First-principles data

TiPtZn in P63/mmc by r²SCAN -> zz component of the Pt electric-field-gradient tensor in its principal axis system 23.3 ×10²¹ V/m², Pt quadrupolar asymmetry parameter ηQ 0.00
Sr2Bi2O2Te3 in C2/m, neutral Sr-site vacancy (VSr), Sr-rich chemical potentials by r2SCAN+rVV10 (remark: ends as Bi on Sr's site beside a vacancy of Bi) -> net magnetic moment change Δμ 0.0 Bohr magnetons
Ba4AuBi2As2 in C2/m, 197Au Mössbauer spectroscopy by r2SCAN+rVV10 -> ΔEQ(Au) -6.78 mm/s, zz component of the Au electric-field-gradient tensor in its principal axis system -63.9 ×10²¹ V/m², Au quadrupolar asymmetry parameter ηQ 0.08
CdIn4Sb4Se in R3m by r2SCAN + spin-orbit coupling (remark: The undoped crystal's own electrons and holes change the coefficient by 10 μV/K or more up to 10¹⁸ per cm³ at 300 K, up to 10¹⁹ at 600 K and up to 10²⁰ at 900 K, and the second set's often at heavier doping and lower temperature too. Those values, of which some even have their sign reversed, hang on the gap, and on giving electrons and holes the same relaxation time. r2SCAN can close a real gap. HSE06 gives these bands a gap of 0.09 eV) -> intrinsic Seebeck coefficient along the c axis at 300 K -110 uV/K, intrinsic Seebeck coefficient along the c axis at 600 K -138 uV/K, intrinsic Seebeck coefficient along the c axis at 900 K -146 uV/K
rhombohedral perovskite lanthanum aluminium oxide, O-site vacancy (VO) by PBE0 -> trap level Et − Ev (2+/+) 3.91 eV, trap level Et − Ev (+/0) 4.30 eV
CaMg(AsO4)F in C2/c, antisite O on the F sublattice (OF) by HSE -> trap level Et − Ev (3+/2+) 0.17 eV, trap depth Ec − Et (3+/2+) 6.15 eV, trap level Et − Ev (0/−) 3.27 eV, trap depth Ec − Et (0/−) 3.05 eV
Zr2CrSi2 in C2/m by r2SCAN + spin-orbit coupling -> orbital magnetic moment of chromium with spins along the b axis -0.019 Bohr magnetons, μ_orb of Cr (spins ∥ [1 0 0.93]) -0.016 Bohr magnetons
Ti6CrFe5 in Immm by r2SCAN + spin-orbit coupling -> magnetic anisotropy constant K 0.038 MJ/m³, E_MAE 0.0064 meV per magnetic atom, μ₀H_a 0.32 T
CaHfTi2O7 in P-1, Nb-on-Ti substitution (NbTi), 2i site, fractional coordinates 0.13, 0.88, 0.25, growth regime where this defect forms most readily by r2SCAN with HSE06 band edges -> defect formation energy at mid-gap -1.12 eV
WMo2Se2S4 in P3m1 by HSE06 + spin-orbit coupling -> c-axis electrical conductivity per relaxation time σ/τ of the undoped material at 600 K 7.6e-06 ×10¹⁸ per Ω m s, c-axis electrical conductivity per relaxation time σ/τ of the undoped material at 900 K 0.00045 ×10¹⁸ per Ω m s
YNiSb in F-43m, with r2SCAN cell and atomic positions by G₀W₀@r2SCAN, plus r2SCAN's shift by spin-orbit coupling -> computed minimum vertical gap between the valence and conduction bands 1.28 eV
dolomite-type SrMg(CO3)2, at 300 kelvin by r²SCAN -> four-phonon share of heat-carrying phonon scattering in per cent 16, 100 × κC/(κP + κC) 13